DFT results

Q: What does r²SCAN give for SrRu₂GeAs in Fmm2 (Fmm2 order)?
A: The crystallographic density D_x is 7.529 g/cm^3, the mean nearest-neighbor separation is 2.609 Å, the length of lattice vector a is 6.023 Å, the b lattice parameter is 18.07 Å and the cell parameter along the c axis is 10.64 Å.

Q: What does r²SCAN give for Ag4SiGeS6 in P1?
A: The crystallographic density D_x is 4.633 g/cm^3, the mean nearest-neighbor separation is 2.267 Å, the length of lattice vector a is 6.528 Å, the b lattice parameter is 6.659 Å, the cell parameter along the c axis is 7.004 Å and the Ag-site bond length averaged over the 4 nearest neighbours is 2.561 Å.